Computed values

We ran vdW-DF on GaIn7P5Sb3 (R3m, no. 160) (remark: doubtful: it includes the strain energy of another functional's geometry) and found that its formation energy is -0.14 eV per atom.

When SSeSn (Pccm, no. 49) is calculated with rVV10, the formation energy is -0.28 eV per atom.

When Ga4GeSb2Se (I-42m) is calculated with PET-MAD-S 1.6 (machine-learned potential), the formation energy is -0.26 eV per atom.

When CrFe3Zr4 (P4/mmm, no. 123) is calculated with PET-OMat-S (machine-learned potential), the formation energy is -0.11 eV per atom.